First-principles data

ZnCu₂SiTe₃S in Cm / r2SCAN / shear modulus μ: 30 GPa / Young's modulus: 77 GPa
V₂OF₉ in P1̄ / r²SCAN+U+rVV10 / shear modulus μ: 11 GPa / Young's modulus: 26 GPa
AuMn₃CsTe₄ in Ima2 / r²SCAN+rVV10 / shear modulus μ: 10 GPa / Young's modulus: 26 GPa
Ga2Te5 in I4/m / r²SCAN+rVV10 / shear modulus μ: 21 GPa / Young's modulus: 49 GPa
AgInTeSe in Cc / r²SCAN+rVV10 / shear modulus μ: 13 GPa / Young's modulus: 36 GPa
Hf4CN3 in Pm-3m / r2SCAN / shear modulus μ: 188 GPa / Young's modulus: 458 GPa
Hf6NbN7 in R3m / r2SCAN / shear modulus μ: 188 GPa / Young's modulus: 461 GPa
Lu3HfPt4Sn4 in P-62m / r2SCAN / shear modulus μ: 65 GPa / Young's modulus: 167 GPa
Y₃Sb₂Te₃ in I4/mmm / r²SCAN+rVV10 / shear modulus μ: 32 GPa / Young's modulus: 81 GPa
Sc6C2O2N in C2/m / r2SCAN / shear modulus μ: 111 GPa / Young's modulus: 267 GPa
Ni6Si2B in P-62m / r2SCAN / shear modulus μ: 87 GPa / Young's modulus: 232 GPa
Bi₆LaSr₇Br₂ in Fm3̄m / r²SCAN+rVV10 / shear modulus μ: 13 GPa / Young's modulus: 35 GPa
Ga₂Pt₂O₇ in C2/m / r2SCAN / shear modulus μ: 59 GPa / Young's modulus: 152 GPa
Ca4SnTe5 in P-3m1 / r2SCAN / shear modulus μ: 25 GPa / Young's modulus: 62 GPa
Au₃MgBa₃ in C2/m / r2SCAN / shear modulus μ: 12 GPa / Young's modulus: 32 GPa
Zn₃Te₂Se in Cc / r²SCAN+rVV10 / shear modulus μ: 27 GPa / Young's modulus: 69 GPa
ordered Sr₀.₂₅Ca₀.₇₅AlSi in P6̄m2 / r2SCAN / shear modulus μ: 42 GPa / Young's modulus: 102 GPa
IrRuCa in Imma / r2SCAN / shear modulus μ: 52 GPa / Young's modulus: 140 GPa
Al₄ZnON₄ in R3m / r2SCAN / shear modulus μ: 109 GPa / Young's modulus: 277 GPa
Al2PN in I-42d / r2SCAN / shear modulus μ: 78 GPa / Young's modulus: 196 GPa
HfZrO4 in Pmma / r2SCAN / shear modulus μ: 43 GPa / Young's modulus: 121 GPa
MgSi₈C₈ in R3̄m / r2SCAN / shear modulus μ: 180 GPa / Young's modulus: 418 GPa
Zr4C3Cl2 in P-3m1 / r2SCAN / shear modulus μ: 35 GPa / Young's modulus: 87 GPa
GaNi₂As in Pmn2₁ / PBEsol / shear modulus μ: 61 GPa / Young's modulus: 161 GPa